DFT results

Q: What does r2SCAN give for a neutral selenium vacancy (site 2 of 3) in Zn4SSe3 (Cm, No. 8) (32-atom cell)?
A: The average outward relaxation of the first-neighbor shell around the defect is -0.285 angstrom and the largest host-atom relaxation distance is 0.671 angstrom.